## Ru(cyclo[CH2CHCHCHCHCH]) adsorbed on Ru(10-15) precovered with 13.3 O per nm², 1.35 nm² cell
r2SCAN+rVV10//rev-vdW-DF2 results
remark: the same calculation in rev-vdW-DF2 missed its lab check on clean surfaces; an adsorbate's ring lies on the surface, and has nearly left its metal; the search may have missed a lower arrangement of the layer; it binds differently on the clean surface
change in E_ads with respect to the pristine surface (positive = less strongly bound): 1.74 eV

## Mo(C6H6)2 adsorbed on Mo(321) precovered with 10.8 O per nm², 1.67 nm² cell
r2SCAN+rVV10//rev-vdW-DF2 results
remark: the same calculation in rev-vdW-DF2 missed its lab check on clean surfaces; includes a transfer of charge that depends on the cell, and is probably overstated; an adsorbed state may be short-lived; it may split as it lands; an adsorbate's ring lies on the surface, and has nearly left its metal; it binds differently on the clean surface
change in E_ads with respect to the pristine surface (positive = less strongly bound): 4.21 eV